Calculated properties

Mg$_2$MnNi$_2$Cu in No. 63 by r2SCAN → K$_0$ 109 GPa
Ti$_3$PdPt$_3$AlGe$_4$ in No. 160 by r2SCAN → ρ$_{calc}$ 9.14 g/cc, energy relative to competing phases 73 meV atom⁻¹, cohesive energy of the solid 5.34 eV per atom, total density of states (TDOS) at E$_F$ 0.24 per eV per atom
V$_{15}$TlS$_2$ in No. 139 by r2SCAN → ρ$_{calc}$ 6.47 g/cc, cohesive energy of the solid 4.56 eV per atom, total density of states (TDOS) at E$_F$ 1.031 per eV per atom
AlNbI$_8$ in No. 63 by r²SCAN+rVV10 → formation energy per atom -0.6 eV per atom
Sr$_7$V$_4$O$_{17}$ in No. 166, (01$\bar{1}$2)-oriented surface by r²SCAN+rVV10 → ionization potential (IP) 7.0 eV
ReOs$_3$Ir$_3$H$_6$ in No. 176 by r2SCAN → ρ$_{calc}$ 17.85 g/cc, cohesive energy of the solid 4.73 eV per atom, total density of states (TDOS) at E$_F$ 0.465 per eV per atom
ZnGa2TeSe3 in P1, (011) surface by r²SCAN+rVV10 → γ$_{surf}$ 0.6 J/m2
ZrRh$_2$SnSb$_2$ in No. 115, (001)-oriented surface by the study of adsorption in HSE06 (starting from r²SCAN+rVV10's structures) → HSE06 ΔE$_{ads}$(H) -0.21 eV
AcSn$_3$ in No. 221 by r2SCAN → calculated bandgap energy 0.0 eV
Zn6GaZrTiO4N5 in Cc by HSE06 → net magnetic moment μ 0.0 Bohr magnetons per atom
MnFe$_2$Al$_2$ in No. 65 by r2SCAN → net magnetic moment μ 0.0 Bohr magnetons per atom
Hf2NiSb2 in I-42d by r²SCAN+rVV10 → shear modulus G 49 GPa, E-modulus 129 GPa
CaLaCoNiAl$_4$ in No. 11 by r2SCAN → mean atomic volume 19 Å³/atom
LiHg$_{32}$Be$_6$MoSe$_{40}$ in No. 81 by r²SCAN+rVV10 → largest atomic magnetic moment 1.27 μB, saturation magnetization 0.01 T, abs((N_↑ − N_↓)/(N_↑ + N_↓)) at E$_F$ 22 %, energy advantage of parallel spin alignment over the best alternative arrangement 6 meV per magnetic atom
Pb8Fe2O11 in P4/nnc by HSE06 → calculated bandgap energy 2.6 eV
Be$_3$ZnPo$_4$ in No. 215 by r2SCAN → shear modulus G 29 GPa, E-modulus 73 GPa